Computed values

According to PBEsol on HSE06 geometries, a defect pair of substitutional Sc on the Hf site and substitutional Ti on the Hf site in hafnium oxide (Pca2₁) (charge 0, spin 1/2, about C1 symmetry, nucleus: Hf with 7 O at 2.03 to 2.26 Å, 4.65 Å from the atom with the most spin) (remark: a lower, rearranged state exists; the electron may be partly the host's own) has a spin density integrated over the atom's Voronoi cell of 0.001 electrons.